DFT results

[r2SCAN] rhombohedral perovskite cesium germanium tribromide: r2SCAN lattice constant of the cubic phase = 5.542 Å, wavenumber of the lowest-lying polar optical mode with the r2SCAN meta-GGA = -113 cm⁻¹, negative if imaginary, r2SCAN stabilisation energy of the most favourable polar distortion = 112.6 meV per formula unit, r2SCAN spontaneous polarization P_s at the energy minimum = 30.1 μC cm⁻², polar-mode Z* (r2SCAN) = 8.09 e